First-principles data

1. Hg2Ca3 (P4/mbm, tetragonal), +0.75% (110) biaxial strain: CHGNet 0.3.0 (machine-learned potential) volume 31.1 Å³ per atom
2. Ga3PAsSb (Imm2, orthorhombic), -0.5% (001) biaxial strain: HSE06@PBE theoretical smallest direct gap 1.018 eV
3. AlGaAs2 (F-43m): r²SCAN (remark: doubtful: it includes the strain energy of another functional's geometry) energy relative to the P-4m2 order -0.899 meV/atom
4. pyrochlore Lu2Ti2O7 (Fd-3m), at 2 GPa: GGA-PBEsol theoretical band gap 2.56 eV
5. rock-salt TiN (Fm-3m): GGA-PBEsol bulk modulus 301 GPa [experimental value: bulk modulus = 318 GPa (rock-salt)]
6. Pt2CuAl (P4/mmm): EAM (force field) (remark: doubtful: it relaxed to a cell whose proportions differ from the given one's by over 8%; without LO-TO splitting) top optical phonon 300 cm⁻¹
7. CuAgS2 (P21/c, monoclinic), -1.2% (001) biaxial strain: GGA-PBE longest distance from Ag to its first shell of neighbours 2.517 Å, strain normal to the (001) plane 1.325 %
8. HCdOCl (P63mc, hexagonal), uniaxial ε_[11-20] = +2.4%, ε_⊥ = 0: GGA-PBE energy relative to the unstrained cell 1.849 meV/atom, uniaxial stress, positive in tension 1.752 GPa